CaCdO6TeZn in R3 | DFT-PBEsol | transverse speed of sound in a polycrystal: 3.049 km/s | elastic Debye temperature: 438.4 K
Pd5Zr3 in P4/mmm | PET-MAD-S 1.6 (machine-learned potential) | lowest optical phonon at the zone centre (negative if imaginary): 59.39 cm⁻¹
Sc4Pt3Ga in R-3m, (11-20) surface, 9.3 Å film | DFT-PBEsol | density of states within about 0.2 eV of the Fermi level: 0.716 states/eV per atom
Br3FeTl(001) slab in Pnma, 22.6 Å thick | r²SCAN+rVV10 | calculated band gap: 1.10 eV
IrKLi6O6 in R-3m, neutral Ir antisite on the Li site, 28-atom supercell | DFT-r2SCAN | density of states within about 0.4 eV of the Fermi level: 0.186 states/eV per atom | spin polarisation near the Fermi level: -43.93 % | net spin moment of the cell: 2 μB | largest spin moment on one atom: 0.605 μB
CSi4(101) slab in I4_1/amd, 10.4 Å thick | r²SCAN+D3(BJ)-ATM | surface energy: 1.33 J/m²
Cs2Ge3Te5 in C2/m, Ba incorporated on the Cs sublattice, 1 out of 6 | DFT-HSE06 | substitution energy: -1.34 eV
In2GaAlTe4 in C2, (100) surface, 7.0 Å film | DFT-r2SCAN | ionization potential: 5.40 eV
Au3In2Sb in Cmcm, (010) surface, 7.4 Å film | DFT-r2SCAN | mean distance to the nearest neighbour: 2.762 Å | distance between the film's outermost nuclei: 6.405 Å | shortest distance between two atoms: 2.731 Å
Ag2LaZn(11-20) slab in R-3m, 9.1 Å thick | HSE12+SOC (remark: doubtful: it includes the strain energy of another functional's geometry) | surface energy: 0.92 J/m²
As4FeLa2Pd3 in C222, Li incorporated on the Pd sublattice (4-fold site), 1 out of 9 | DFT-PBEsol (remark: not the ground state) | lattice constant a: 6.129 Å | lattice constant b: 6.145 Å | lattice constant c: 9.890 Å | mean distance from the doped site to its 4 nearest neighbours: 2.465 Å | change in volume per atom: -0.146 %
AlGaTi in I4_1/amd, Nb incorporated on the Ti sublattice, 1 out of 8 | DFT-PBEsol | density of states within about 0.4 eV of the Fermi level: 0.461 states/eV per atom
chalcopyrite cadmium germanium phosphide, Si incorporated on the P sublattice, 1 out of 16 | r²SCAN+rVV10 | net spin moment of the cell: 1 μB | largest spin moment on one atom: 0.239 μB
NiSe (nickel(II) selenide) in P4_2/mnm, (100) surface plane, 9.6 Å thick | DFT-r2SCAN | mean distance to the nearest neighbour: 2.313 Å | distance between the film's outermost nuclei: 7.609 Å | shortest distance between two atoms: 2.295 Å
Sc2TiRh5B2 in P4/mbm, Se substituting for B, 1 in 8 | MS-B86bl | density of states within about 0.4 eV of the Fermi level: 0.310 states/eV per atom
AlAs3BGa(010) slab in Cm, 5.6 Å thick | WC (remark: doubtful: it includes the strain energy of another functional's geometry) | surface energy: 0.85 J/m²
GeMg2O8Sn2 in C2/m, neutral vacant O site (next to 1 Ge), 26-atom supercell | DFT-HSE06 | calculated widest gap near the Fermi level: 2.415 eV | calculated gap between filled and empty levels: 2.415 eV
Ag6Au8Pt(0001) slab in R-3, 11.6 Å thick | DFT-r2SCAN | surface energy: 0.95 J/m²
MnN3Sr3 in Cmcm | AM05 | largest spin moment on one atom: 1.532 μB
Cu6TaVTe8 in P-4m2, neutral Cu vacancy (site 1 of 3), 32-atom cell | DFT-HSE06 | calculated widest gap near the Fermi level: 1.389 eV | calculated gap between filled and empty levels: 0.000 eV
Nb7Ta in I4/mmm | GAM | density of states within about 0.4 eV of the Fermi level: 1.442 states/eV per atom
AlO6Sr2Zr in Fm-3m, Sn incorporated on the Zr sublattice, 1 out of 4 | r²SCAN+SOC | density of states within about 0.4 eV of the Fermi level: 0.480 states/eV per atom
Mg2O5Zn3 in C2 | r²SCAN+D3(BJ)-ATM | volume: 11.7 Å³ per atom
K4Sb2Zn(11-20) slab in R-3m, 8.9 Å thick | r²SCAN+rVV10 | ionization potential: 3.13 eV
Al3In3P5Sb in Pm, Mg incorporated on the In sublattice (next to 3 P and 1 Sb), 1 out of 6 | DFT-HSE06 (remark: doubtful: it includes the strain energy of another functional's geometry) | substitution energy: -0.14 eV
SnBi2Sb in C2/m | MACE-MPA-0 (machine-learned potential) | volume: 32.1 Å³ per atom
As3CdCsZn3 in Pmm2, neutral native Cd interstitial, pure-element reservoirs, 32-atom supercell | DFT-PBEsol (remark: doubtful) | defect formation energy: 1.93 eV
Ag4CaGe3ScSr in I2_12_12_1 | DFT-PBEsol | volume: 21.1 Å³ per atom
K4PdP2S8 in P-1, Te substituting for S (site 4 of 4), 1 in 16 | DFT-r2SCAN | substitution energy: 0.90 eV
AsBa2MgSb in Cmc2_1 | DFT-PBEsol | calculated smallest direct gap: 1.078 eV
Ba3CaMg(001) slab in Cmcm, 9.3 Å thick | HSEsol | work function: 2.51 eV
AlIn2N6Sc3 in P-3m1, neutral Al antisite on the Sc site (site 1 of 2), 36-atom supercell | DD-RSH-CAM | calculated widest gap near the Fermi level: 3.148 eV | calculated gap between filled and empty levels: 3.148 eV